Calculated properties

r2SCAN meta-GGA gives a Ru substitutional on Si (Ru_Si) in Si2CN4 (space group Aea2) (remark: the spin is unsure) a unpaired electrons (charge +1) of 1, a unpaired electrons (charge 0) of 0.0, a unpaired electrons (charge -1) of 1, a local moment on the Ru atom (charge +1, in its PAW sphere) of 0.53 μB and a local moment on the Ru atom (charge -1, in its PAW sphere) of 0.74 μB.
r2SCAN meta-GGA predicts that Ru on Al's site in luzonite Ga3AlAs4 (space group P-43m) (an ordered alloy) (remark: the spin is unsure) has a unpaired electrons (charge +1) of 0.0, a unpaired electrons (charge 0) of 1, a unpaired electrons (charge -2) of 3, a local moment on the Ru atom (charge 0, in its PAW sphere) of 0.54 μB and a local moment on the Ru atom (charge -2, in its PAW sphere) of 1.68 μB.
r2SCAN+rVV10 gives a Ga substitutional on Ge (Ga_Ge) in ordered GeSe0.25S0.75 (space group P-1) (atomically ordered alloy, substitution at the 2i Wyckoff site, 3 neighbouring S atoms, average site–S distance 2.44 Å) a unpaired electrons (charge +1) of 0.0, a unpaired electrons (charge 0) of 1, a unpaired electrons (charge -1) of 0.0 and a local moment on the Ga atom (charge 0, in its PAW sphere) of 0.23 μB.
r2SCAN meta-GGA gives Cd on Hf's site in HfZrO4 (space group P21) (an ordered alloy) a unpaired electrons (charge 0) of 0.0, a unpaired electrons (charge -1) of 1, a unpaired electrons (charge -2) of 0.0 and a local moment on the Cd atom (charge -1, in its PAW sphere) of 0.07 μB.
r2SCAN meta-GGA predicts that C on Al's site in InAl3As4 (space group P-43m) (an ordered alloy) has a unpaired electrons (charge +1) of 0.0, a unpaired electrons (charge 0) of 1, a unpaired electrons (charge -1) of 0.0, a unpaired electrons (charge -2) of 1, a local moment on the C atom (charge 0, in its PAW sphere) of 0.14 μB and a local moment on the C atom (charge -2, in its PAW sphere) of 0.35 μB.
r2SCAN+rVV10 gives interstitial Ni in rhombohedral Bi2Se3 (space group R-3m) (remark: a lower state may be missing) a unpaired electrons (charge +2) of 2, a unpaired electrons (charge +1) of 1, a unpaired electrons (charge 0) of 0.0, a local moment on the Ni atom (charge +2, in its PAW sphere) of 1.31 μB and a local moment on the Ni atom (charge +1, in its PAW sphere) of 0.79 μB.
r2SCAN+rVV10 gives interstitial As in h-BN (space group P63/mmc) (remark: the spin is unsure; a lower state may be missing) a unpaired electrons (charge -3) of 0.0.
r2SCAN+rVV10 gives a P substitutional on Al (P_Al) in ordered AlSb0.5As0.5 (space group P-4m2) (alloy with ordered site occupancies) a unpaired electrons (charge +2) of 0.0, a unpaired electrons (charge +1) of 1, a unpaired electrons (charge 0) of 0.0 and a local moment on the P atom (charge +1, in its PAW sphere) of 0.09 μB.
r2SCAN meta-GGA gives a Cr interstitial defect (Cr_i) in Aurivillius-phase SrBi2Ta2O9 (space group Cmc2_1) (remark: a lower state may be missing) a unpaired electrons (charge +6) of 0.0, a unpaired electrons (charge +5) of 1, a unpaired electrons (charge +4) of 2, a unpaired electrons (charge +3) of 3, a unpaired electrons (charge +2) of 4 and a unpaired electrons (charge +1) of 3.
r2SCAN meta-GGA gives a Rh substitutional on Ta (Rh_Ta) in Ta3N5 (space group Cmcm) (Wyckoff position 8f, coordinated by 6 N at 2.09 Å on average) (remark: the spin is unsure) a unpaired electrons (charge -2) of 0.0.
r2SCAN meta-GGA gives a C substitutional on Se (C_Se) in ordered ZnSe0.25S0.75 (space group P-43m) (alloy with ordered site occupancies) (remark: the spin is unsure) a unpaired electrons (charge +4) of 0.0, a unpaired electrons (charge +3) of 1, a unpaired electrons (charge +2) of 2, a unpaired electrons (charge 0) of 2, a unpaired electrons (charge -1) of 1 and a unpaired electrons (charge -2) of 0.0.
r2SCAN meta-GGA predicts that an O interstitial defect (O_i) in ordered AlSb0.125As0.875 (space group F-43m) (alloy with ordered site occupancies) (remark: the spin is unsure; a lower state may be missing) has a unpaired electrons (charge +1) of 1, a unpaired electrons (charge -1) of 1, a unpaired electrons (charge -2) of 0.0, a local moment on the O atom (charge +1, in its PAW sphere) of 0.01 μB and a local moment on the O atom (charge -1, in its PAW sphere) of 0.00 μB.
r2SCAN+rVV10 gives a Cu substitutional on Hf (Cu_Hf) in 1T-HfS2 (space group P-3m1) (remark: the spin is unsure; a lower state may be missing) a unpaired electrons (charge -2) of 1, a unpaired electrons (charge -3) of 0.0 and a local moment on the Cu atom (charge -2, in its PAW sphere) of 0.40 μB.
r2SCAN meta-GGA gives a Sc substitutional on Zn (Sc_Zn) in ordered Mg0.25Zn0.75Se (space group P-43m) (alloy with ordered site occupancies) a unpaired electrons (charge +1) of 0.0 and a unpaired electrons (charge 0) of 1.
r2SCAN+rVV10 gives a W interstitial defect (W_i) in orthorhombic Sb2Se3 (space group Pnma) (remark: the spin is unsure; a lower state may be missing; the guest may have taken a host atom's site) a unpaired electrons (charge +2) of 2 and a local moment on the W atom (charge +2, in its PAW sphere) of 1.51 μB.
r2SCAN meta-GGA gives a Sn substitutional on Mg (Sn_Mg) in MgAl2O4 spinel a unpaired electrons (charge +2) of 0.0, a unpaired electrons (charge +1) of 1, a unpaired electrons (charge 0) of 0.0 and a local moment on the Sn atom (charge +1, in its PAW sphere) of 0.27 μB.
r2SCAN meta-GGA predicts that an Au substitutional on Sr (Au_Sr) in cubic SrTiO3 (space group Pm-3m) (remark: the spin is unsure) has a unpaired electrons (charge +3) of 0.0, a unpaired electrons (charge +2) of 1, a unpaired electrons (charge +1) of 0.0, a unpaired electrons (charge -1) of 0.0 and a local moment on the Au atom (charge +2, in its PAW sphere) of 0.30 μB.
r2SCAN meta-GGA predicts that a Ni substitutional on Ti (Ni_Ti) in tetragonal PbTiO3 has a unpaired electrons (charge +1) of 1, a unpaired electrons (charge -2) of 2, a local moment on the Ni atom (charge +1, in its PAW sphere) of 0.87 μB and a local moment on the Ni atom (charge -2, in its PAW sphere) of 1.64 μB.
r2SCAN meta-GGA predicts that a Sb substitutional on Zn (Sb_Zn) in zinc-blende ZnS has a unpaired electrons (charge +3) of 0.0, a unpaired electrons (charge +2) of 1, a unpaired electrons (charge +1) of 0.0, a unpaired electrons (charge 0) of 1, a unpaired electrons (charge -1) of 0.0 and a local moment on the Sb atom (charge +2, in its PAW sphere) of 0.12 μB.